DFT results

[HSE06@PBE] nitratine (sodium nitrate) [No. 167], P = 3 GPa: calculated bandgap = 5.19 eV